Simulation summary

We ran DFT-r2SCAN on SiC in P6<sub>3</sub>mc (4H structure, tensile strain applied along [2-1-10], other strain components free to relax) and found that its bond distance r_Si–C (bond with the largest elongation, ε<sub>tensile</sub> = 0%) is 1.885 angstrom, its bond distance r_Si–C (bond with the largest elongation, ε<sub>tensile</sub> = 1%) is 1.893 angstrom, its bond distance r_Si–C (bond with the largest elongation, ε<sub>tensile</sub> = 2.5%) is 1.906 angstrom, its bond distance r_Si–C (bond with the largest elongation, ε<sub>tensile</sub> = 5%) is 1.930 angstrom, its bond distance r_Si–C (bond with the largest elongation, ε<sub>tensile</sub> = 7.5%) is 1.955 angstrom and its bond distance r_Si–C (bond with the largest elongation, ε<sub>tensile</sub> = 10%) is 1.980 angstrom.